HSE06 run on Al₄AsSe₃ [I4/mmm, tetragonal] finished: mean density of states in a window of roughly ±0.2 eV centred on E_F = 0.289 states/eV per atom
LDA run on Lu₂NS [P6₃/mmc, hexagonal] finished: mean density of states in a window of roughly ±0.2 eV centred on E_F = 0.312 states/eV per atom
PBEsol run on Ba₂ScTiO₆ [Fm3̄m, cubic], with the lattice vectors of Ba₂ScSnO₆ finished: mean density of states in a window of roughly ±0.2 eV centred on E_F = 0.683 states/eV per atom
PBEsol run on AgZrZnSn [Pmmm, orthorhombic] finished: mean density of states in a window of roughly ±0.2 eV centred on E_F = 0.339 states/eV per atom, Fermi velocity averaged over the Fermi surface = 6.424 10⁵ m/s, Voigt–Reuss–Hill shear modulus = 55.44 GPa, VRH Young's modulus = 142.4 GPa, direction-averaged ω_p = 4.741 eV, orientation-averaged ρλ product = 15.55 10⁻¹⁶ Ω m²
r2SCAN+D3(BJ) run on 2H-TaS₂ [P6₃/mmc, hexagonal], under uniaxial strain of +3% in the [112̄0] direction finished: mean density of states in a window of roughly ±0.2 eV centred on E_F = 0.768 states/eV per atom, energy relative to the unstrained structure = 9.152 meV per atom, uniaxial normal stress (compression negative) = 5.058 GPa
LDA run on PtTeSe [Pmn21] finished: mean density of states in a window of roughly ±0.2 eV centred on E_F = 0.585 states/eV per atom
rev-vdW-DF2 run on Y₂Au₂Ga [Cmmm, orthorhombic] finished: mean density of states in a window of roughly ±0.2 eV centred on E_F = 0.624 states/eV per atom
r2SCAN+SOC run on Sc2CuIn [P4/mmm] finished: mean density of states in a window of roughly ±0.2 eV centred on E_F = 0.664 states/eV per atom, Fermi velocity averaged over the Fermi surface = 3.725 10⁵ m/s
WC run on SrYB2O6 [R-3] (remark: doubtful: the average over energy may be far from the value at the Fermi level itself, and can even change the other way) finished: mean density of states in a window of roughly ±0.2 eV centred on E_F = 0.803 states/eV per atom
r2SCAN run on Ti₆In₂N [P3̄m1, trigonal], with the lattice vectors of Ti₆Al₂N finished: mean density of states in a window of roughly ±0.2 eV centred on E_F = 1.001 states/eV per atom
r2SCAN run on IrPtCu₆ [P4/mmm, tetragonal] finished: mean density of states in a window of roughly ±0.2 eV centred on E_F = 0.629 states/eV per atom
BEEF-vdW run on NiPdZn₂As₂ [P4̄m2, tetragonal], under uniaxial strain of -0.75% in the [100] direction finished: mean density of states in a window of roughly ±0.2 eV centred on E_F = 0.369 states/eV per atom, energy relative to the unstrained structure = 0.091 meV per atom, uniaxial normal stress (compression negative) = -0.344 GPa
PBEsol run on La₂Cr₂O₃S₂ [I4/mmm, tetragonal] (remark: not the ground state) finished: mean density of states in a window of roughly ±0.2 eV centred on E_F = 0.498 states/eV per atom, spin polarization near E_F = 12.33 %
HSE06 run on V₂Mo [P3̄m1, trigonal] finished: mean density of states in a window of roughly ±0.2 eV centred on E_F = 0.789 states/eV per atom, Fermi velocity averaged over the Fermi surface = 4.268 10⁵ m/s
revTPSS run on W₃MoC₄ [P6̄m2, hexagonal] finished: mean density of states in a window of roughly ±0.2 eV centred on E_F = 0.161 states/eV per atom
PBEsol run on Zr₃N₂ [R3m, rhombohedral] finished: mean density of states in a window of roughly ±0.2 eV centred on E_F = 0.723 states/eV per atom, direction-averaged ω_p = 3.110 eV, in-plane Drude plasma frequency = 3.073 eV, unscreened plasma frequency along c = 3.183 eV, orientation-averaged ρλ product = 15.39 10⁻¹⁶ Ω m², ab-plane ρ × λ = 15.99 10⁻¹⁶ Ω m²
LDA run on Ni₂CuGa [I4/mmm, tetragonal] finished: mean density of states in a window of roughly ±0.2 eV centred on E_F = 0.329 states/eV per atom, Fermi velocity averaged over the Fermi surface = 6.921 10⁵ m/s
LDA run on MgIr₃ [Imm2, orthorhombic], under 12 GPa pressure finished: mean density of states in a window of roughly ±0.2 eV centred on E_F = 0.442 states/eV per atom, Fermi velocity averaged over the Fermi surface = 5.808 10⁵ m/s
r2SCAN+SOC run on Cu₂Al [C2/m, monoclinic] finished: mean density of states in a window of roughly ±0.2 eV centred on E_F = 0.240 states/eV per atom
AM05 run on La₂Ru₄ZnGe₃ [P4̄m2, tetragonal] finished: mean density of states in a window of roughly ±0.2 eV centred on E_F = 0.468 states/eV per atom
PBEsol run on L12 Fe3Pt [Pm-3m], +2.4% biaxial strain in the (110) plane finished: mean density of states in a window of roughly ±0.2 eV centred on E_F = 1.141 states/eV per atom, Fermi velocity averaged over the Fermi surface = 3.027 10⁵ m/s, spin polarization near E_F = -49.63 %, maximum local spin moment = 2.712 Bohr magnetons, energy relative to the unstrained structure = 12.44 meV per atom, average in-plane stress (tensile positive) = 6.329 GPa; vs expt.: unstrained Fe3Pt (ordered fcc, Pm-3m): ordered moment = 2.7 μB (for Fe)
optB86b-vdW run on ScHf2N2 [Immm] finished: mean density of states in a window of roughly ±0.2 eV centred on E_F = 0.492 states/eV per atom
rSCAN run on Ta2AuMg [P4/mmm] finished: mean density of states in a window of roughly ±0.2 eV centred on E_F = 0.669 states/eV per atom, Fermi velocity averaged over the Fermi surface = 4.947 10⁵ m/s
PBEsol+D3(BJ) run on Ca6InGaO2 [Fm-3m], at 4 GPa finished: mean density of states in a window of roughly ±0.2 eV centred on E_F = 0.750 states/eV per atom